ωB97M(2)//PBE0-D3(BJ) run on the gas-phase reaction Si(NHiPr)(OMe)3 → Si(NH2)(OMe)3 + propene (remark: not checked against measurements) finished: enthalpy of activation at 298 K (one step) = 301.4 kJ mol⁻¹
PW6B95-D3(BJ)//ωB97X-D3(BJ) run on gas-phase ligand exchange Ru(C2H5)Cp(CO)2 + Al(CH3)2Cl → RuCpCl(CO)2 + Al(C2H5)(CH3)2 (remark: not checked against measurements) finished: enthalpy of activation at 298 K (singlet pathway, from separated reactants) = 102.5 kJ mol⁻¹
PW6B95-D3(BJ)//ωB97X-D3(BJ) run on gas-phase oxygen atom transfer (OAT) reaction of MoI₄ with N₂O forming MoOI₄ and N₂ (remark: the same calculation in ωB97M-V missed its lab check on activation energies; spin-contaminated) finished: enthalpy of activation at 298 K (singlet pathway, from separated reactants) = 134.8 kJ mol⁻¹
CCSD(T)//ωB97X-D3(BJ) run on gas-phase silylation reaction AlH(CH₃)₂ + SiHCl₃ → Al(SiCl₃)(CH₃)₂ + H₂ (remark: not checked against measurements) finished: enthalpy of activation at 298 K (singlet pathway, from separated reactants) = 103.9 kJ mol⁻¹
PW6B95-D3(BJ)//ωB97X-D3(BJ) run on gas-phase reaction SiH₃N(CH₃)₂ + HCl → SiH₃Cl + HN(CH₃)₂ (remark: the same calculation in ωB97M-V missed its lab check on activation energies) finished: enthalpy of activation at 298 K (singlet pathway, from separated reactants) = -19.6 kJ mol⁻¹
r2SCAN-D4//ωB97X-D3(BJ) run on gas-phase oxygen atom transfer (OAT) reaction of Pt(CH₃)₂ with N₂O forming PtO(CH₃)₂ and N₂ (remark: the same calculation in ωB97M-V missed its lab check on activation energies) finished: enthalpy of activation at 298 K (singlet pathway, from separated reactants) = 75.9 kJ mol⁻¹
PBE0-D3(BJ) run on gas-phase reaction CH3CH2I → C2H4 + HI (remark: the same calculation in ωB97M-V missed its lab check on main-group barriers) finished: activation enthalpy at 298 K (one step) = 213.6 kJ mol⁻¹, entropy change on activation at 298 K and 1 bar, one step = 9 J/(mol K)
PBE0-D3(BJ) run on gas-phase reaction AlH2(OSiMe3) → AlH + SiMe3(OH) (remark: not checked against measurements) finished: enthalpy of activation at 298 K (one step) = 295.2 kJ mol⁻¹, single-step entropy of the transition state relative to the reactants at 298 K and 1 bar = -8 J/(mol K)